the aqueous equilibrium [TaO(OH)3(H2O)2] + C6H15NO3 ⇌ [Ta(C6H12NO3)(OH)2] + 4 H2O, ligand, in any protonation state: triethanolamine by r2SCAN-D4/SMD//B3LYP-D4 with 12 explicit outer waters (remark: not checked against measurements, and ωB97M-V/SMD's mean absolute error on binding constants is 2.5 log units) => log10 of the equilibrium constant at 25 °C 9.1
the aqueous equilibrium [NbO(C2H3O2)(OH)2(H2O)2] + C2H4O2 ⇌ [NbO(C2H3O2)(C2H4O2)(OH)2(H2O)] + H2O, ligand, in any protonation state: acetate by r2SCAN-D4/SMD//B3LYP-D4 with 12 explicit outer waters (remark: not checked against measurements, and ωB97M-V/SMD's mean absolute error on binding constants is 2.5 log units) => log10 of the equilibrium constant at 25 °C -2.1
the aqueous equilibrium [TaOF2(OH)2(H2O)]⁻ + HF ⇌ [TaOF3(OH)(H2O)]⁻ + H2O by PBE0-D3(BJ)/SMD//B3LYP-D4 with 12 explicit outer waters (remark: not checked against measurements, and ωB97M-V/SMD's mean absolute error on binding constants is 2.5 log units) => log10 of the equilibrium constant at 25 °C 4.8
Ge(OH)4 + C6H5NO2 = Ge(C6H4NO2)(OH)3(H2O) (aqueous), ligand, in any protonation state: picolinate by DLPNO-CCSD(T)/CBS//B3LYP-D4 plus ωB97M-V/SMD solvation with no outer waters (remark: not checked against measurements, and ωB97M-V/SMD's mean absolute error on binding constants is 9.3 log units) => log10 of the equilibrium constant at 25 °C -4.2
reaction [NbO(OH)3(H2O)2] + C2H4O2 ⇌ [NbO(C2H3O2)(OH)2(H2O)2] + H2O in aqueous solution, ligand, in any protonation state: acetate by r2SCAN-D4/SMD//B3LYP-D4 with 12 explicit outer waters (remark: not checked against measurements, and ωB97M-V/SMD's mean absolute error on binding constants is 2.5 log units) => log10 of the equilibrium constant at 25 °C 2.5
the aqueous equilibrium [Ge(OH)5]⁻ + C6H5NO2 ⇌ [Ge(C6H4NO2)(OH)4]⁻ + H2O, ligand, in any protonation state: picolinate by PBE0-D3(BJ)/SMD//B3LYP-D4 with no outer waters (remark: not checked against measurements, and ωB97M-V/SMD's mean absolute error on binding constants is 9.3 log units) => log10 of the equilibrium constant at 25 °C 4.2
reaction of [WO2(C6H4O2)(OH)(H2O)]⁻ with C6H6O2 in water to give [WO(C6H4O2)2(OH)]⁻ and 2 H2O, ligand, in any protonation state: catecholate by r2SCAN-D4/SMD//B3LYP-D4 with no outer waters (remark: not checked against measurements, and ωB97M-V/SMD's mean absolute error on binding constants is 9.3 log units) => log10 of the equilibrium constant at 25 °C 3.4
ligand exchange between [TeO(H3SiO4)(OH)4]⁻ and H4SiO4 yielding [TeO(H3SiO4)2(OH)3]⁻ and H2O in aqueous solution, ligand, in any protonation state: silicate by ωB97M-V/C-PCM//B3LYP-D4 with no outer waters (remark: not checked against measurements, and ωB97M-V/SMD's mean absolute error on binding constants is 9.3 log units) => log10 of the equilibrium constant at 25 °C 1.5
the aqueous equilibrium [WO4]²⁻ + C2H4O3 ⇌ [WO2(C2H2O3)(OH)2]²⁻, ligand, in any protonation state: glycolate by ωB97M-V/C-PCM//B3LYP-D4 with no outer waters (remark: not checked against measurements, and ωB97M-V/SMD's mean absolute error on binding constants is 9.3 log units) => log10 of the equilibrium constant at 25 °C 8.5
ligand exchange between [Ge(C6H4O2)(OH)3]⁻ and C6H6O2 yielding [Ge(C6H4O2)2(OH)(H2O)]⁻ and H2O in aqueous solution, ligand, in any protonation state: catecholate by LC-ωPBE-D3(BJ)/SMD//B3LYP-D4 with no outer waters (remark: not checked against measurements, and ωB97M-V/SMD's mean absolute error on binding constants is 9.3 log units) => log10 of the equilibrium constant at 25 °C 0.8
reaction of [Ge(OH)5]⁻ with C3H6O3 in water to give [Ge(C3H4O3)(OH)3]⁻ and 2 H2O, ligand, in any protonation state: L-lactate by ωB97M-V/SMD//B3LYP-D4 with 12 explicit outer waters plus a DLPNO-CCSD(T) correction found without them (remark: not checked against measurements, and ωB97M-V/SMD's mean absolute error on binding constants is 2.5 log units) => log10 of the equilibrium constant at 25 °C 9.5